Within MACE-MPA-0 (machine-learned potential), rhombohedral ScGaMgO4 (R3m, No. 160) is found to have an elastic stiffness constant C44 of 68.95 GPa, a ν (Hill average) of 0.318, a vL (polycrystal) of 7.570 km s⁻¹, an aggregate shear-wave velocity VS of 3.911 km s⁻¹ and a θD from the mean sound velocity of 575.8 K.

Ge3Si6C (R3m) was studied in PET-OMAD-S (machine-learned potential), where its elastic stiffness constant C44 equals 44.96 GPa, its ν (Hill average) equals 0.271, its hardness (Vickers, empirical estimate) equals 7.358 GPa, its vL (polycrystal) equals 6.609 km s⁻¹, its aggregate shear-wave velocity VS equals 3.706 km s⁻¹ and its θD from the mean sound velocity equals 463.1 K.

trigonal Ni2AuCuSn4 (P-3m1, No. 164) was studied in MACE-MPA-0 (machine-learned potential), where its elastic stiffness constant C44 equals 42.39 GPa, its ν (Hill average) equals 0.321, its vL (polycrystal) equals 3.798 km s⁻¹, its aggregate shear-wave velocity VS equals 1.949 km s⁻¹ and its θD from the mean sound velocity equals 242.0 K.

Within MACE-MPA-0 (machine-learned potential), trigonal Ca2In6Cd (P-3m1, No. 164) is found to have an elastic stiffness constant C44 of 6.17 GPa, a ν (Hill average) of 0.402, a vL (polycrystal) of 2.816 km s⁻¹, an aggregate shear-wave velocity VS of 1.139 km s⁻¹ and a θD from the mean sound velocity of 127.3 K.

Within PET-OMat-S+D3(BJ) (machine-learned potential), trigonal Hf2SnSe6 (P-31m, No. 162) is found to have an elastic stiffness constant C44 of 13.97 GPa and a ν (Hill average) of 0.260.

Be4FeSi (F-43m) was studied in AM05, where its elastic stiffness constant C44 equals 157.3 GPa, its ν (Hill average) equals 0.145, its vL (polycrystal) equals 10.05 km s⁻¹, its aggregate shear-wave velocity VS equals 6.477 km s⁻¹ and its θD from the mean sound velocity equals 1051 K.

InAl5PSb5 (P3m1) was studied in GGA-PBEsol, where its elastic stiffness constant C44 equals 24.60 GPa, its ν (Hill average) equals 0.285, its hardness (Vickers, empirical estimate) equals 4.138 GPa, its vL (polycrystal) equals 4.597 km s⁻¹, its aggregate shear-wave velocity VS equals 2.522 km s⁻¹ and its θD from the mean sound velocity equals 273.8 K.

Within r²SCAN, cubic TiPdPb (F-43m, No. 216) is found to have an elastic stiffness constant C44 of 48.00 GPa, a ν (Hill average) of 0.346, a vL (polycrystal) of 4.217 km s⁻¹, an aggregate shear-wave velocity VS of 2.048 km s⁻¹ and a θD from the mean sound velocity of 250.3 K.

trigonal Ge6SSeTe4 (P-3m1, No. 164) was studied in MACE-MPA-0 (machine-learned potential), where its elastic stiffness constant C44 equals 51.88 GPa, its ν (Hill average) equals 0.251, its vL (polycrystal) equals 4.057 km s⁻¹, its aggregate shear-wave velocity VS equals 2.340 km s⁻¹ and its θD from the mean sound velocity equals 264.2 K.

tetragonal Mn2NiZn3 (P4/mmm, No. 123) was studied in MACE-MPA-0 (machine-learned potential), where its elastic stiffness constant C44 equals 109.2 GPa, its ν (Hill average) equals 0.295, its vL (polycrystal) equals 4.904 km s⁻¹, its aggregate shear-wave velocity VS equals 2.645 km s⁻¹ and its θD from the mean sound velocity equals 373.1 K.

Within PET-OMat-S (machine-learned potential), V4Co5P5 (I-4) is found to have an elastic stiffness constant C44 of 93.40 GPa, a ν (Hill average) of 0.302, a vL (polycrystal) of 7.037 km s⁻¹, an aggregate shear-wave velocity VS of 3.750 km s⁻¹ and a θD from the mean sound velocity of 526.0 K.

Within PET-OMat-S (machine-learned potential), hexagonal CaNbB4 (P6/mmm, No. 191) is found to have an elastic stiffness constant C44 of 136.5 GPa, a ν (Hill average) of 0.142, a vL (polycrystal) of 9.263 km s⁻¹, an aggregate shear-wave velocity VS of 5.984 km s⁻¹ and a θD from the mean sound velocity of 891.2 K.